We ran one-shot HSE06 on r²SCAN+rVV10 orbitals and geometries on a free-standing (011) film of 7 cation layers cut from non-polar orthorhombic (Pbcn) Hf0.5Zr0.5O2 (indexed on a 4.9 × 5.7 × 5.2 Å cell, Hf and Zr in alternate planes, bare) (remark: not checked against measurements; the k-mesh can miss a band edge) and found that its ionisation potential referenced to the higher of the two faces' vacuum levels is 8.17 eV, its ionization energy of the surface with the lower vacuum level is 7.93 eV, its electron affinity of the surface with the higher vacuum level is 2.45 eV, its electron affinity E_ea of the termination with the lower vacuum energy is 2.20 eV and its calculated band gap (counting any surface states) is 5.7 eV.
When an unsupported 6-cation-layer (100) slab cleaved from ferroelectric o-HfO2 (Pca21) (polar c axis, +1.5% in-plane biaxial strain, unpassivated) is calculated with one-shot HSE06 on r²SCAN+rVV10 orbitals and geometries (remark: this method missed its lab check; it may have no barrier to the lower form; only metastable; the k-mesh can miss a band edge), the ionisation energy I from bulk E_v (mean of top and bottom faces) is 8.70 eV.
When an m-ZrO2 (-101) slab in vacuum (P21/c, 4 cation layers) (bare surfaces) is calculated with r²SCAN+rVV10 (remark: not checked against measurements; the film left that phase as it relaxed, and what it became depends on the search; the k-mesh can miss a band edge), the VBM depth below the mean vacuum level of the two faces is 6.62 eV, the electron affinity averaged over both surfaces is 2.34 eV and the calculated band gap (counting any surface states) is 4.3 eV.